Computed values

- Zn₃Hg₃S₄Se₂ (P3m1): TASK electron band mass 0.14 mₑ
- MgRaAsH (P3m1): r2SCAN+SOC electron band mass 0.33 mₑ
- Mg4S2SeTe (Amm2): HSE electron band mass 0.26 mₑ
- SrCaSeTe (R3m): SCAN+rVV10 electron band mass 0.37 mₑ
- RbK3Na2Sb2 (P3m1): r2SCAN-L electron band mass 0.15 mₑ
- indium selenide (In₂Se₅) (I4/m): vdW-DF-cx electron band mass 0.18 mₑ
- PdGeS4 (P2/m): r²SCAN electron band mass 0.36 mₑ
- lithium zinc gallium oxide (LiZn₂GaO₄) (I4̄2m): r²SCAN electron band mass 0.30 mₑ